First-principles data

Within DFT (PBEsol), V4AuGa (Cmmm, orthorhombic) is found to have a formation enthalpy of -0.09 eV/atom.
Mg4IrCuGe2 (P-6m2, hexagonal) was studied in r2SCAN meta-GGA, where its formation enthalpy equals -0.30 eV/atom.